Simulation summary

1. SiF4 surface species on a NiSi2(111) slab with silicon termination: rev-vdW-DF2 d_F–Si of the adsorbed species 1.57 Å
2. SiCl3F on the Si-terminated C49-TiSi2(021) surface (a < c < b): rev-vdW-DF2 d_F–Si of the adsorbed species 1.59 Å, d_Si–Cl of the adsorbed species 2.03 Å
3. SiClF3 on Ni/Si-terminated NiSi(111): rev-vdW-DF2 d_F–Si of the adsorbed species 1.58 Å, d_Si–Cl of the adsorbed species 2.02 Å
4. SiCl2F2/t-WSi2(112) (Si-terminated): rev-vdW-DF2 d_F–Si of the adsorbed species 1.58 Å, d_Si–Cl of the adsorbed species 2.02 Å
5. SiF2I2 on the silicon-terminated PtSi(011) surface, Miller index referred to axes b < a < c: rev-vdW-DF2 d_F–Si of the adsorbed species 1.59 Å, d_max(Si-I) within the adsorbate 2.43 Å
6. SiClF3 on Si-terminated RhSi(011) in the MnP structure, indexed with b < a < c: rev-vdW-DF2 d_F–Si of the adsorbed species 1.58 Å, d_Si–Cl of the adsorbed species 2.02 Å